First-principles data

We ran DFT (r2SCAN) on Hf4GaC3 (P63/mmc) and found that its mean Bader charge on hafnium atoms is 1.89 e, its mean Bader charge on gallium atoms is -1.11 e and its mean Bader charge on carbon atoms is -2.15 e.

When FeTa$_3$W$_2$ (P4/mmm) is calculated with DFT (r2SCAN), the d(log moment)/d(log volume) is 3.19 and the bulk modulus B is 235 GPa.

We ran DFT (r2SCAN) on Au$_5$Ba$_2$In$_3$ (P$\bar{4}$m2) and found that its DOS at E$_F$ is 0.34 per eV per atom.

When Hf$_3$NTa$_3$ (Fd$\bar{3}$m) is calculated with DFT (r2SCAN), the single-crystal elastic constant C11 is 278 GPa, the single-crystal elastic constant C12 is 121 GPa and the single-crystal elastic constant C44 is 55.4 GPa.

When Bi$_2$CuMnS$_5$ (Cmc2$_1$) is calculated with DFT (r2SCAN), the formation enthalpy is -0.49 eV per atom.

We ran DFT (r2SCAN) on Sc2Co2Si (C2/c) and found that its Sc 3d contribution to N(E$_F$) in states per eV per Sc atom is 0.48, its Co 3d contribution to N(E$_F$) in states per eV per Co atom is 0.35 and its Si 3p contribution to N(E$_F$) in states per eV per Si atom is 0.20.

We ran DFT (r2SCAN) on Ba$_2$CuIr$_3$Sn$_4$ (P$\bar{4}$m2) and found that its V$_{zz}$ at the Ba nucleus is 4.11 ×10²¹ V/m², its η of the EFG at Ba is 0.53, its Ba NQCC (absolute value) is 23.5 MHz, its highest Ba NQR frequency is 12.3 MHz, its V$_{zz}$ at the Cu nucleus is 2.80 ×10²¹ V/m² and its η of the EFG at Cu is 0.00.

We ran hybrid DFT (HSE06) on Ge$_2$La$_6$MgSe$_{14}$ (P3) and found that its theoretical band gap is 2.18 eV.

When Ir2CuZn3 (Cmmm) is calculated with DFT (r2SCAN), the mean Bader charge on iridium atoms is -0.78 e, the mean Bader charge on copper atoms is 0.06 e and the mean Bader charge on zinc atoms is 0.50 e.

We ran r²SCAN+rVV10 on C$_2$H$_6$O$_6$Zn (P2$_1$/c) and found that its formation enthalpy is -1.10 eV per atom.

We ran DFT (r2SCAN) on Ni$_5$SiY$_3$ (Imma) and found that its CIE 1976 lightness is 77, its a* is 2, its b* value is 4 and its chroma in the CIE L*a*b* colour space is 4.

When CuGa$_2$Pt$_6$ (P4$_2$/mnm) is calculated with DFT (r2SCAN), the Im ε$_{inter}$ at ħω = 0.5 eV is 91, the Im ε$_{inter}$ at ħω = 0.75 eV is 55, the Im ε$_{inter}$ at ħω = 1 eV is 45, the Im ε$_{inter}$ at ħω = 1.25 eV is 39, the Im ε$_{inter}$ at ħω = 1.5 eV is 31 and the Im ε$_{inter}$ at ħω = 2 eV is 20.